{"compound": "La2GeTe4", "space_group": "P21/m", "method": "r2SCAN+rVV10", "formation energy from the elements [eV per atom]": -1.29}
{"compound": "Ba4ZrN4", "space_group": "P-1", "method": "hybrid DFT (HSE06)", "calculated direct band gap [eV]": 1.85}
{"compound": "Ca2MnTc3O9", "space_group": "Pnma", "method": "hybrid DFT (HSE06)", "calculated direct band gap [eV]": 2.47, "ρ [g/cm³]": 5.65, "signed distance to the hull of all other phases (positive above) [meV/atom]": 19}
{"compound": "CrMn3Al2B4", "space_group": "Pmm2", "system": "double counting: fixed, bands: pbesol, kelvin: 600", "method": "PBEsol+DMFT at 600 K with a fixed double counting", "smaller of the magnetic-ion shares of the valence and conduction band edge states in DMFT, taken as 0 when no gap exists or a wide band sets it [%]": 0.00}
{"compound": "ScMoSbO6", "space_group": "Pna21", "method": "r2SCAN+rVV10", "atomic volume [Å³ per atom]": 12.7}
{"compound": "YMnInO5", "space_group": "Pbam", "method": "r2SCAN+U", "ρ [g/cm³]": 5.90, "signed distance to the hull of all other phases (positive above) [meV/atom]": 29}
{"compound": "AuSnBO4", "space_group": "P1", "method": "r2SCAN+rVV10", "ρ [g/cm³]": 7.77, "signed distance to the hull of all other phases (positive above) [meV/atom]": 89, "DOS at E_F [per eV per atom]": 0.05}
{"compound": "Ca3Fe2B4C4AsP", "space_group": "Aea2", "method": "DFT (r2SCAN)", "atomic volume [Å³ per atom]": 12.8}
{"compound": "BaPbZr2O6", "space_group": "Imm2", "method": "hybrid DFT (HSE06)", "calculated bandgap energy [eV]": 4.75}
{"compound": "MgB12H9", "space_group": "C2/m", "method": "hybrid DFT (HSE06)", "calculated direct band gap [eV]": 5.31}
{"compound": "NbAsS5", "space_group": "P-1", "method": "r2SCAN+rVV10", "ρ [g/cm³]": 3.57, "signed distance to the hull of all other phases (positive above) [meV/atom]": 59, "cohesive energy per atom [eV per atom]": 4.16}
{"compound": "Sn2Si", "space_group": "P21/m", "method": "DFT (r2SCAN)", "ρ [g/cm³]": 4.83, "signed distance to the hull of all other phases (positive above) [meV/atom]": 56, "cohesive energy per atom [eV per atom]": 3.67, "DOS at E_F [per eV per atom]": 0.00}